Simulation summary

With r²SCAN on HSE06 geometries, we obtain for the Ti_Al–Zn_Al center in wurtzite AlN (space group P6_3mc) (charge -1, spin 1/2, about Cs symmetry) a combined contribution of all aluminum atoms to the net spin magnetisation of 0.06 electrons, a combined contribution of all nitrogen atoms to the net spin magnetisation of 0.08 electrons, a combined contribution of all titanium atoms to the net spin magnetisation of 0.85 electrons and a combined contribution of all zinc atoms to the net spin magnetisation of 0.00 electrons.

Calculations on the C_Al–La_Al center in corundum (Al2O3) (charge -2, spin 1/2, about C1 symmetry) with PBEsol on HSE06 geometries yield a combined contribution of all aluminum atoms to the net spin magnetisation of 0.05 electrons, a combined contribution of all carbon atoms to the net spin magnetisation of 0.68 electrons, a combined contribution of all lanthanum atoms to the net spin magnetisation of 0.01 electrons and a combined contribution of all oxygen atoms to the net spin magnetisation of 0.26 electrons.